Compound & Case & Method & Remark & Activation free energy at 80 °C (largest rise from the reactants or any earlier minimum) [kJ/mol] & log10 of the Eyring rate constant per bond (s⁻¹) at 80 °C and 1 M preassociated etchant \\
\hline
the aqueous cleavage of the Si-N bond of Si(NH2)(OH)2-N(SiH3)2 (a cluster model of silicon nitride) by F⁻ with NH4⁺ & 3 further explicit waters, etchant at 1 mol/L, its parts already together, associative path & ωB97M-V/SMD//B3LYP-D4 & this method missed its lab check; the change with temperature is unreliable; ωB97M-V's Si-N barriers are far below those from measured etch rates & 60.1 & 4.0 \\